Simulation summary

compound & functional & remark & electron barrier [eV] & hole barrier [eV] \\
\hline
fcc Pt(100) on a half-Heusler ZrCoBi(100) substrate & r2SCAN+rVV10 with HSE06 band edges & this method failed a lab check: a barrier's change between two metals on one substrate & 0.488 & 0.808 \\
body-centered tetragonal In(110) on a monoclinic HfO2(10-1) substrate, coincidence cell 3 & r2SCAN+rVV10 with HSE06 band edges & this method failed a lab check: a barrier's change between two metals on one substrate & 1.88 & 3.79 \\